First-principles data

[BLYP+D3] Sr2HgAsSb in Cmc21, (110) surface, 8.8 Å film: theoretical energy band gap = 0.81 eV
[GGA-PBEsol] Au₃La₃Zn₈ in No. 2: mean density of states in a window of roughly ±0.4 eV centred on EF = 0.520 states/eV per atom